Compound; Symmetry; Case; Theory; Remark; Electron work function [eV]
TiSSe; P3m1; sheet, 3 layers; LDA; doubtful; 5.81
AuCu4; R-3m; (10-11) surface, 4.6 Å film; vdW-DF-C09; -; 4.72
Zr2S2SeTe; No. 6; two-dimensional structure, 3 layers; PBE+D3(BJ); -; 4.93
RuIr5; No. 12; (010) slab, 8.1 Å film; r²SCAN; -; 4.93